Computed values

Calculations on MnTiF6 [P-1] (-1% biaxial strain in the (010) plane) with DFT (r2SCAN) yield a net spin moment of 0.00 μB per atom.